At the ωB97M-V//ωB97X-D3(BJ) level, gaseous BMe2(NH3) (name: amminedimethylboron) shows a B 2p share of the orbital emptied by vertical ionization of 57 %, a H 1s share of the orbital emptied by vertical ionization of 20 %, a B 2s share of the orbital emptied by vertical ionization of 9 %, a share of the orbital emptied by vertical ionization that lies outside the free atoms' occupied shells of 11 % and a root-mean-square radius of the orbital emptied by vertical ionization of 1.8 Å.